Computed values

B4 Dy1 Fe1 (Pbam) / DFT-r2SCAN / Vzz(Fe): -1.12 ×10²¹ V/m² / EFG asymmetry parameter η at the Fe site: 0.65